DFT results

When intermetallic CoAl$_2$ (space group P$\bar{3}$m1) is calculated with GGA-PBEsol, the ħω_p,c is 6.454 eV, the bulk resistivity × MFP, directional mean is 8.674 10⁻¹⁶ Ω m², the ρλ perpendicular to the c-axis is 9.354 10⁻¹⁶ Ω m² and the bulk resistivity × MFP, c direction is 7.573 10⁻¹⁶ Ω m². When intermetallic CoNiRuAl (space group I$\bar{4}$m2) is calculated with GGA-PBEsol, the ħω_p,c is 4.051 eV, the bulk resistivity × MFP, directional mean is 7.870 10⁻¹⁶ Ω m², the ρλ perpendicular to the c-axis is 7.197 10⁻¹⁶ Ω m² and the bulk resistivity × MFP, c direction is 9.677 10⁻¹⁶ Ω m². We ran GGA-PBE on L10 iron platinum (space group P4/mmm) and found that its ħω_p,c is 5.992 eV, its bulk resistivity × MFP, directional mean is 7.780 10⁻¹⁶ Ω m², its ρλ perpendicular to the c-axis is 6.899 10⁻¹⁶ Ω m² and its bulk resistivity × MFP, c direction is 10.45 10⁻¹⁶ Ω m². We ran GGA-PBEsol on PdFe (space group P-6m2) and found that its ħω_p,c is 5.093 eV, its bulk resistivity × MFP, directional mean is 8.264 10⁻¹⁶ Ω m², its ρλ perpendicular to the c-axis is 7.090 10⁻¹⁶ Ω m², its bulk resistivity × MFP, c direction is 12.35 10⁻¹⁶ Ω m², its G$_{Hill}$ is 73.62 GPa and its Hill-averaged Young's modulus is 195.9 GPa. When intermetallic TiAgAl$_2$ (space group R3m) (in the unit cell of TiCuAl$_2$) is calculated with GGA-PBE (remark: doubtful), the ħω_p,c is 2.420 eV. We ran GGA-PBE on intermetallic FePt$_2$Ni (space group P4/mmm) and found that its ħω_p,c is 5.628 eV, its bulk resistivity × MFP, directional mean is 8.478 10⁻¹⁶ Ω m², its ρλ perpendicular to the c-axis is 8.149 10⁻¹⁶ Ω m² and its bulk resistivity × MFP, c direction is 9.224 10⁻¹⁶ Ω m². We ran GGA-PBE on MoIrAgCu (space group P3m1) (remark: doubtful) and found that its ħω_p,c is 4.470 eV. When intermetallic CoAgCu$_2$ (space group R$\bar{3}$m) is calculated with GGA-PBEsol, the ħω_p,c is 6.285 eV, the bulk resistivity × MFP, directional mean is 8.313 10⁻¹⁶ Ω m², the ρλ perpendicular to the c-axis is 7.673 10⁻¹⁶ Ω m² and the bulk resistivity × MFP, c direction is 9.974 10⁻¹⁶ Ω m². When intermetallic Co$_2$NiCu (space group I4/mmm) is calculated with GGA-PBE, the ħω_p,c is 6.068 eV, the bulk resistivity × MFP, directional mean is 6.630 10⁻¹⁶ Ω m², the ρλ perpendicular to the c-axis is 6.463 10⁻¹⁶ Ω m² and the bulk resistivity × MFP, c direction is 6.991 10⁻¹⁶ Ω m². When intermetallic TiCoAgAl (space group P4mm) is calculated with GGA-PBE, the ħω_p,c is 3.321 eV, the bulk resistivity × MFP, directional mean is 11.33 10⁻¹⁶ Ω m², the ρλ perpendicular to the c-axis is 9.317 10⁻¹⁶ Ω m² and the bulk resistivity × MFP, c direction is 19.94 10⁻¹⁶ Ω m². When intermetallic NiRhCo$_2$ (space group R$\bar{3}$m) is calculated with GGA-PBE, the ħω_p,c is 5.548 eV, the bulk resistivity × MFP, directional mean is 5.586 10⁻¹⁶ Ω m², the ρλ perpendicular to the c-axis is 5.024 10⁻¹⁶ Ω m² and the bulk resistivity × MFP, c direction is 7.195 10⁻¹⁶ Ω m². When PdCo (space group P-6m2) is calculated with GGA-PBE, the ħω_p,c is 5.867 eV, the bulk resistivity × MFP, directional mean is 7.111 10⁻¹⁶ Ω m², the ρλ perpendicular to the c-axis is 6.723 10⁻¹⁶ Ω m² and the bulk resistivity × MFP, c direction is 8.039 10⁻¹⁶ Ω m².